{"formula": "V2Si2O7", "sg": "P-1", "case": "temperature: 300", "xc": "HSE06", "remark": "without scattering by spins", "lattice thermal conductivity in its best direction at 300 K by the Boltzmann equation in HSE06 [W/(m K)]": 6.52, "mean lattice thermal conductivity with one isotope of each element at 300 K by the Boltzmann equation in HSE06 [W/(m K)]": 6.38, "lattice thermal conductivity along a at 300 K by the Boltzmann equation in HSE06 [W/(m K)]": 6.37, "lattice thermal conductivity along b at 300 K by the Boltzmann equation in HSE06 [W/(m K)]": 6.38, "lattice thermal conductivity along c at 300 K by the Boltzmann equation in HSE06 [W/(m K)]": 6.29}